* ZrCrSi (I4/mmm): DFT (r2SCAN) Zr 4d orbital occupancy per atom 3.2, mean energy of the filled zirconium 4d states measured from the Fermi level -2.04 eV, Cr 3d orbital occupancy per atom 5.0, mean energy of the filled chromium 3d states measured from the Fermi level -2.28 eV, Si 3p orbital occupancy per atom 3.1, mean energy of the filled silicon 3p states measured from the Fermi level -3.07 eV
* CaRu2 (Cmcm): DFT (r2SCAN) Ru 4d orbital occupancy per atom 7.4, mean energy of the filled ruthenium 4d states measured from the Fermi level -2.35 eV
* AgCsF6Ir (C2): DFT (r2SCAN) Cs 5p orbital occupancy per atom 6.0, mean energy of the filled cesium 5p states measured from the valence band edge -6.83 eV, Ag 4d orbital occupancy per atom 9.9, mean energy of the filled silver 4d states measured from the valence band edge -1.29 eV, Ir 5d orbital occupancy per atom 6.4, mean energy of the filled iridium 5d states measured from the valence band edge -3.22 eV
* BiIrO8Zn2 (Cmmm): DFT (r2SCAN) Ir 5d orbital occupancy per atom 5.9, mean energy of the filled iridium 5d states measured from the Fermi level -5.60 eV, O 2p orbital occupancy per atom 4.9, mean energy of the filled oxygen 2p states measured from the Fermi level -3.20 eV
* AuCo2Th2 (Cmmm): DFT (r2SCAN) Th 6d orbital occupancy per atom 3.0, mean energy of the filled thorium 6d states measured from the Fermi level -2.56 eV, Th 5f orbital occupancy per atom 0.6, mean energy of the filled thorium 5f states measured from the Fermi level -1.63 eV, Co 3d orbital occupancy per atom 7.9, mean energy of the filled cobalt 3d states measured from the Fermi level -1.64 eV
* Ba3GdS6Ti (R-3c): r2SCAN+rVV10 Ba 5p orbital occupancy per atom 6.0, mean energy of the filled barium 5p states measured from the valence band edge -13.22 eV, Gd 5d orbital occupancy per atom 1.9, Gd 4f orbital occupancy per atom 7.1, mean energy of the filled gadolinium 4f states measured from the valence band edge -5.16 eV, Ti 3d orbital occupancy per atom 2.6
* IrMg3Sr (Pm-3m): DFT (r2SCAN) Ir 5d orbital occupancy per atom 8.9, mean energy of the filled iridium 5d states measured from the Fermi level -2.32 eV
* As2IrRhSr (I-4m2): DFT (r2SCAN) Rh 4d orbital occupancy per atom 8.2, mean energy of the filled rhodium 4d states measured from the Fermi level -3.40 eV, Ir 5d orbital occupancy per atom 7.9, mean energy of the filled iridium 5d states measured from the Fermi level -3.66 eV, As 4s orbital occupancy per atom 1.7, mean energy of the filled arsenic 4s states measured from the Fermi level -12.20 eV
* Ag2Br6MnRb (P1): r2SCAN+U+rVV10 Br 4p orbital occupancy per atom 5.5, mean energy of the filled bromine 4p states measured from the Fermi level -2.33 eV
* C18H15ClO4 (P2_1): r2SCAN+rVV10 C 2p orbital occupancy per atom 2.7, mean energy of the filled carbon 2p states measured from the valence band edge -5.04 eV, H 1s orbital occupancy per atom 0.7, mean energy of the filled hydrogen 1s states measured from the valence band edge -5.65 eV, O 2p orbital occupancy per atom 4.4, mean energy of the filled oxygen 2p states measured from the valence band edge -4.18 eV
* Sc2Rh5AgB2 (P4/mbm): DFT (r2SCAN) Sc 3d orbital occupancy per atom 1.7, mean energy of the filled scandium 3d states measured from the Fermi level -2.71 eV, Rh 4d orbital occupancy per atom 8.3, mean energy of the filled rhodium 4d states measured from the Fermi level -2.88 eV, Ag 4d orbital occupancy per atom 9.7, mean energy of the filled silver 4d states measured from the Fermi level -4.70 eV
* C8H5NO2 (P-1): r2SCAN+rVV10 N 2p orbital occupancy per atom 3.5, mean energy of the filled nitrogen 2p states measured from the valence band edge -3.10 eV
* AsBaCo2Ge (I4mm): DFT (r2SCAN) Ba 5p orbital occupancy per atom 6.0, mean energy of the filled barium 5p states measured from the Fermi level -13.97 eV, Co 3d orbital occupancy per atom 8.0, mean energy of the filled cobalt 3d states measured from the Fermi level -2.02 eV, Ge 4s orbital occupancy per atom 1.6, mean energy of the filled germanium 4s states measured from the Fermi level -8.93 eV
* CsFeOsO6 (P312): r2SCAN+U Cs 5p orbital occupancy per atom 6.0, mean energy of the filled cesium 5p states measured from the valence band edge -6.14 eV, Fe 3d orbital occupancy per atom 5.6, mean energy of the filled iron 3d states measured from the valence band edge -5.58 eV, Os 5d orbital occupancy per atom 4.6, mean energy of the filled osmium 5d states measured from the valence band edge -6.07 eV
* Au3Ca2Ge4Rh (P-4m2): DFT (r2SCAN) Ge 4p orbital occupancy per atom 3.1, mean energy of the filled germanium 4p states measured from the Fermi level -3.60 eV
* AlAuSe2 (P2_1/m): r2SCAN+rVV10 Au 5d orbital occupancy per atom 9.5, mean energy of the filled gold 5d states measured from the Fermi level -4.67 eV, Al 3p orbital occupancy per atom 1.7, Se 4p orbital occupancy per atom 4.5, mean energy of the filled selenium 4p states measured from the Fermi level -4.18 eV